First-principles data

rev-vdW-DF2 predicts that the surface reaction N(CH₃)₂(ads) + NH₃(ads) → HN(CH₃)₂(ads) + NH₂(ads) on Hf/N-terminated HfN(100) (remark: not checked against measurements; the program warned about an electronic state) has a ΔE_rxn (species adsorbed separately) of 0.01 eV.
rev-vdW-DF2 gives outward diffusion of N at the Cu(111) surface (2.0 N atoms/nm², from its most stable site 2.15 to 4.3 Å deep to that up to 2.15 Å deep) an overall electronic energy barrier (w/o ZPVE) of 1.41 eV, a ZPE correction to the activation energy of -0.01 eV and an attempt frequency at 300 °C of 6.6e+12 s⁻¹.
HSE06-D3//r2SCAN+rVV10 predicts that atomic Cl adsorbed on GaN(0001), with three F for every four top Ga atoms (coverage of 0.95 nm⁻²) (remark: not checked against measurements; the program warned about an electronic state; a self-trapped state could be lower; the gap nearly closes, so it's sensitive to the cell and method; the slab has an unscreened polarization field; a bond of the surface opens) has an adsorption energy, defined as E(adsorbate/surface) − E(surface) − E(free adsorbate) of -0.96 eV and an E_ads (vs. ½ Cl₂) of 0.36 eV.
rev-vdW-DF2 predicts that Mn_2/Gr (most stable configuration found, no reaction with the surface) (remark: the same calculation in r2SCAN+rVV10 missed its lab check) has a binding energy per atom relative to isolated adatoms (positive = bound) of 0.64 eV, a detachment energy of one atom to an isolated adatom of 1.28 eV and a cluster binding energy per atom with respect to atoms in vacuum (> 0 if bound) of 0.84 eV.
ωB97M-V//ωB97X-D3(BJ) gives the gas-phase dissociation MoH(CO)⁺ → MoH + CO⁺ (remark: not checked against measurements) a dissociation energy at 0 K of 8.07 eV.
RPBE on rescaled r2SCAN geometries predicts that a free-standing 0.57 nm thick (110) film of CuAl2 [I4/mcm] (5 atomic layers, both faces Al-terminated and cut 1.35 Å above the next Al layer, 300 K, current along [1-1-1]) (remark: not checked against measurements) has a Sharvin conductance per width G_Sh/W at a Fermi-level offset of -0.2 eV of 6.98 G₀/nm, a Sharvin conductance per width G_Sh/W at a Fermi-level offset of -0.1 eV of 7.26 G₀/nm, a Sharvin conductance per width G_Sh/W at a Fermi-level offset of +0.1 eV of 7.57 G₀/nm and a Sharvin conductance per width G_Sh/W at a Fermi-level offset of +0.2 eV of 6.91 G₀/nm.
DD-RSH-CAM predicts that Hf replacing In in ordered In₀.₇₅Al₀.₂₅As [P4̄3m] (alloy with ordered site occupancies) (remark: this method missed its lab check) has a highest stable charge state of 1 e and a lowest stable defect charge state of 0.00 e.
scalar-relativistic LDA predicts that an isolated pair of neutral La and Hf atoms (lowest electronic state found, head-on collision, by centre-of-mass energy) (remark: not checked against measurements) has a closest-approach distance at 300 eV of 0.995 Å, a closest-approach distance at 1000 eV of 0.748 Å and a closest-approach distance at 3000 eV of 0.554 Å.
HSE06 on r2SCAN geometries predicts that an O atom (bonded to 1 In, 1 Ga and 1 Zn; 3.60 Å from the defect) at an O vacancy (charge +2; the missing O was bonded to 1 In and 2 Zn; nearest metals Zn at 2.2 Å, In at 2.4 Å, Zn at 3.0 Å, Ga at 3.1 Å and Ga at 3.2 Å) in a-InGaZnO₄ at a low density of 5.24 g/cm³ (remark: such values missed their lab check; a learned potential made the glass) has an electric quadrupole coupling constant C_Q of the O-17 nucleus of 4.48 MHz.
r2SCAN+rVV10 gives a freestanding Hf₀.₅Zr₀.₅O₂ membrane with (111) faces and 2 cation layers, derived from the monoclinic P21/c polymorph (layered order with Hf and Zr each on every other plane, no surface passivation) (remark: not checked against measurements) a d_1,2 (cation layers numbered from the surface, mean of both surfaces) of 2.789 Å.
ωB97X-D3(BJ) predicts that the entrance-channel complex for gas-phase formation of Sc(SiClF₂)Cl₂ from ScCl₃ and SiF₂ by insertion (S = 0) has an interatomic distance R(Sc-Cl) for the bond cleaved during the reaction of 2.41 Å, a Mayer bond order for the scandium–chlorine bond that undergoes cleavage in the reaction of 0.67, a Sc-Si internuclear distance for the bond formed in going from reactants to products of 3.21 Å, a Mayer bond order of the Sc–Si bond formed in the reaction of 0.04, a Si-Cl internuclear distance for the bond formed in going from reactants to products of 2.49 Å and a Mayer bond order of the Si–Cl bond formed in the reaction of 0.51.
r2SCAN+rVV10 predicts that HI on unpassivated, bare Mo(110) (intact molecule, surface coverage 0.89 nm^-2) (remark: at best metastable, as a reacted form is lower in r2SCAN+rVV10) has an adsorbate net charge from Bader analysis of -0.11 e and a work function shift upon adsorption of -0.49 eV.
optB88-vdW//rev-vdW-DF2 predicts that the decomposition of surface-bound CH₂OH to surface-bound CH₂ and OH on silicon-terminated C54-TiSi₂(111) (remark: not checked against measurements) has a ΔE_rxn (species adsorbed separately) of -1.09 eV.
r2SCAN on r2SCAN+rVV10 geometries predicts that one He atom in amorphous Al2O3 (at one cell's lowest site, centred 2.34 Å from the nearest atom of the undisturbed glass, closest contact He to Al 2.36 Å) (remark: not checked against measurements; a learned potential made the glass) has an E_sol (vs. free gas, < 0 if bound) of 0.29 eV.
PBEsol ΔSCF on r2SCAN geometries gives an O atom (bonded to 1 Al at 1.85 Å and 3 Zr at 2.27 to 2.29 Å; bonded to the added Al; 4.4 Å into the monoclinic ZrO2(010) from the electrode's outer plane) at Al on Zr's site (3.4 Å into the monoclinic ZrO2(010) from the electrode's outer plane) in a stack of monoclinic ZrO₂(010) slab contacted on both sides by TiN(001), with a surplus of 5.5 O atoms nm⁻² (remark: atoms' shifts narrowly missed their lab check; one small model of the interface; includes a wider rearrangement of the stack; atoms move off their sites; the oxide's binding energies are probably too high) an O 1s BE (vs. E_F, calibrated to one measured line) of 531.00 eV.
B2GP-PLYP-D3(BJ)//ωB97X-D3(BJ) gives I atom loss from gaseous GeCl₃I to form GeCl₃ (remark: not checked against measurements) a D_0 of 2.57 eV.
HSE06-D3(BJ)//r2SCAN+rVV10 predicts that the reaction Ga* + 3 F* + 2 SiI4(g) → Ga vacancy + GaFI2(g) + 2 SiFI3(g) at a top Ga atom (originally bonded to 3 F and 2 O) on fluorinated β-Ga₂O₃(010) with 11.6×10¹⁴ F/cm² (A = 1.37 nm² per surface cell) (remark: r2SCAN+rVV10 missed its lab check on which materials etch; the surface is metastable, as it has a lower form) has a ΔE_overall per atom removed of 2.21 eV.
r2SCAN+rVV10 predicts that HfO₂:(Lu,Nb) in the polar Pca2₁ phase, on 12.5% and 12.5% of cation sites respectively (at zero stress, one Hf₂₄Lu₄Nb₄O₆₄ SQS realization, spatially uniform switching, roles of polar and spacer layers exchanged) (remark: this method missed its lab check; another path to the same state is lower; real films switch at far lower fields) has a theoretical intrinsic coercivity from the steepest slope of the polarization-reversal path, forward of 13.5 MV/cm and a backward-switching intrinsic E_c, from the steepest gradient of the energy–polarization path of 13.3 MV/cm.
r2SCAN on PBEsol geometries predicts that Rh-site Zn impurity at the 60° dislocation (b = 1/2⟨110⟩) in rhodium [Fm3̄m] (b = 1/2⟨110⟩, line direction ⟨110⟩, slip plane (111), defect spacing of 8.0 Å along the line) (remark: this method missed its lab check in other metals) has an E_b to the dislocation, positive if attractive of 0.28 eV.
r2SCAN+rVV10 gives tBuOH adsorbed on bare NiSi(010), in the setting Pnma, whose b is the shortest axis (intact molecule, surface coverage 0.89 nm^-2) (remark: the thin slab distorts; the surface is metastable, as it has a lower form) a surface preparation energy (distortion to the adsorption geometry) of 0.06 eV, an E_def(adsorbate) of 0.18 eV, a ΔE_int of the deformed adsorbate and slab of -1.57 eV and a nonlocal correlation contribution to the adsorption energy (dispersion) of -0.40 eV.
DD-RSH-CAM predicts that Cl on O's site in cubic Sc2O3 [Ia-3] (remark: this method missed its lab check on levels) has an emission linewidth at room temperature for hole capture by the 0 charge state of 0.72 eV.
r2SCAN+rVV10 predicts that zinc blende AlN with Ca on 4.17% of the cation sites and Si on 4.17% of the cation sites (stress-free, one quasi-random Al44Ca2Si2N48 cell) has a crystal volume per cation-sublattice site of 21.17 Å^3.
r2SCAN with a full core hole predicts that an O atom (neighbours Zn at 2.05 Å (which has 4 O), In at 2.06 Å (5 O), In at 2.12 Å (6 O), In at 2.16 Å (6 O)) in amorphous In-Ga-Zn oxide (In:Ga:Zn = 1:1:4) (defect-free, quenched sample 4, 1 eV broadening, energy scale calibrated to ZnO's measured peak) (remark: such values missed their lab check; a learned potential made the glass) has a photon energy at which the O K-edge absorption cross section first reaches 0.25 Mb of 532.11 eV, a center of gravity of the O K-edge absorption from 528 to 548 eV of 538.62 eV, an oxygen K-edge absorption peak energy (1st of 3 peaks) of 533.8 eV, a hν at the 2nd of 3 O K-edge absorption maxima of 537.5 eV and an O K-edge absorption peak energy (3rd of 3 peaks) of 541.8 eV.
PBEsol predicts that Be-Ge co-doped wurtzite AlN with 12.5% Be and 12.5% Ge on the cation sites (unstressed, disorder represented by a single Al₃₆Be₆Ge₆N₄₈ quasirandom cell) (remark: the same calculation in r2SCAN+rVV10 missed its lab check) has an ion-clamped dielectric constant perpendicular to c of 4.80 and an ε_∞,∥ of 5.06.
r2SCAN-D4//ωB97X-D3(BJ) predicts that gaseous SiCl4(NHMe2) (name: tetrachloro(dimethylamine)silicon) (remark: not checked against measurements) has a vertical ionization potential of 9.73 eV, an ionization energy (adiabatic, cation in loosely held pieces) of 7.74 eV, an adiabatic electron affinity of 0.96 eV and a vertical electron detachment energy of the anion of 2.26 eV.
rev-vdW-DF2//r2SCAN+rVV10 gives the reaction Ru(tmm)(CO)3 → Ru(tmm)(CO)2* + CO* (Ru(tmm)(CO)3 = tricarbonyl(trimethylenemethane)ruthenium) at a full inhibitor layer of ethanol (bound by EtOH → C2H5O* + ½ H2; 5.4 per nm²) on clean (0001) surface of cobalt (slab cell with a surface area of 1.47 nm²) (remark: not checked against measurements; a spectator ligand has slipped on or left its metal; the inhibitors move aside, over an unknown barrier) a reaction energy from the separated reactants to the adsorbed products of 0.26 eV.
PBEsol on r2SCAN geometries predicts that W replacing Ti in AlTi₂N [P6₃/mmc] (remark: not checked against measurements) has an E_sol(W), μ_W = E_bulk(W), μ_Ti = E_bulk(Ti) of 1.88 eV.
rev-vdW-DF2//r2SCAN+rVV10 predicts that the reaction [C4H9S]* + AlMe2(OiPr) → Me* + [C4H9S]AlMe(OiPr) (AlMe2(OiPr) = isopropoxodimethylaluminium) at a full inhibitor layer of butanethiol (bound by BuSH → C4H9S* + ½ H2; 5.7 per nm²) on clean (0001) surface of ruthenium (slab cell with a surface area of 1.57 nm²) (remark: not checked against measurements; from a constrained structure, not a true saddle) has a transition-state energy referenced to the reactants at infinite separation of 2.06 eV and an activation energy E_a referenced to the adsorbed state of 2.44 eV.
PBE0-D3(BJ)/SMD//B3LYP-D4 with 12 explicit outer waters predicts that NO₂⁻ binding to [Ga(H₂O)₆]³⁺ in water (giving [Ga(NO₂)(H₂O)₅]²⁺ + H₂O) (ligand, in any protonation state: nitrite) (remark: the same calculation in ωB97M-V/SMD missed its lab check; the method's mean absolute error on like measurements is 2.2 log units) has a base-10 logarithm of the binding constant K at 25 °C of 3.0.
HSE06 ΔSCF on r2SCAN+rVV10 geometries gives a C atom (in C4H13N2Si; bonded to 3 H and N; one of 4 alike) of the adsorbed product of the step O-H* + SiH(NMe2)3 → O-SiH(NMe2)2* + HNMe2 on SiO₂(101) (α-cristobalite, single SiOH: 4.9 nm⁻²) (surface coverage 0.61 nm⁻²) (remark: not checked against measurements; the product may have lower forms) a C 1s core-level shift (CLS) referenced to C with 3 H and one N as bonded neighbors in the free tris(dimethylamino)silane (3DMAS) molecule of 0.12 eV.
B2GP-PLYP-D3(BJ)//ωB97X-D3(BJ) predicts that the gas-phase ion-pair formation e⁻ + RhBr3 → RhBr2⁺ + Br⁻ + e⁻ (remark: not checked against measurements; a ground state's spin is unsure; spin-contaminated) has a minimum energy thermochemically required for the reaction at 0 K of 8.41 eV.
r2SCAN-D4//ωB97X-D3(BJ) gives the gas-phase dissociation SnCl2(py) → SnCl2 + pyridine (py: pyridine) (remark: not checked against measurements) a D_0 of 1.04 eV.